Simulation summary

Compound, System, Method, ECN of H, Average length of bonds to H [Å]
"P42/nmc tetragonal ZrO₂:(Al,H), Al on 3.12% of cation sites, H on 1.56% of anion sites", "unstressed, disorder represented by a single Zr₃₁AlO₆₃H quasirandom cell", r2SCAN+rVV10, 2.8, 2.099
polar orthorhombic (Pca21) HfO2 with La on 3.12% of the cation sites and H on 1.56% of the anion sites, "stress-free, one quasi-random Hf31LaO63H cell", r2SCAN+rVV10, 2.8, 2.079